Calculated properties

When RbCrV₂O₇ in P2/c is calculated with r2SCAN+U, the shear modulus is 44 GPa and the Young's modulus is 109 GPa.
We ran DFT (r2SCAN) on Nb2Mn3Ni in P63/mmc and found that its shear modulus is 94 GPa and its Young's modulus is 228 GPa.